Computed values

[DFT (r2SCAN)] amorphous InGaZnO4 (a-InGaZnO4), O atom (bonded to 1 In and 2 Ga; 2.89 Å from the defect) at an O vacancy (charge +2; the missing O was bonded to 2 In and 1 Ga; nearest metals In at 2.3 Å, Ga at 2.9 Å, In at 3.0 Å, Ga at 3.7 Å and Ga at 3.8 Å) (remark: not checked against measurements; a learned potential made the glass; without the cell's charged background, about 0.2 eV higher per unit of positive charge; with the core hole its sign may differ): O 1s XPS binding energy shift (initial-state approximation) referenced to the mean of all O sites in the defect-free film = 0.22 eV, initial-state oxygen 1s core-electron binding energy minus that of the same atom without the defect = 0.47 eV